## amorphous InGaZnO4, Ga atom (bonded to 5 O; 3.29 Å from the defect) at interstitial H (charge +1; as a hydroxyl; nearest metals Zn at 2.2 Å, Ga at 2.3 Å, In at 2.4 Å, In at 2.6 Å and Zn at 2.7 Å)
r²SCAN results
remark: not checked against measurements; a learned potential made the glass; without the cell's charged background, about 0.2 eV higher per unit of positive charge; with the core hole its sign may differ
initial-state Ga 1s binding-energy shift (relative to its element's mean in the defect-free film): 0.50 eV
initial-state Ga 1s binding-energy shift (relative to the same atom without the defect): 0.07 eV